With spin-polarised G0W0 from HSE06 (with r2SCAN+U's spin-orbit coupling added), we obtain for Rb2MnF4 (space group I4/mmm) (start: HSE06) a SOC-corrected G₀W₀ bandgap (HSE06 starting point) of 7.34 eV, a conduction-band-edge exchange splitting ΔEex (G₀W₀/HSE06 + SOC) of 0.00 eV and an offset of the lowest unoccupied d level above the conduction band edge from HSE06-based G₀W₀ including spin-orbit coupling of 2.28 eV.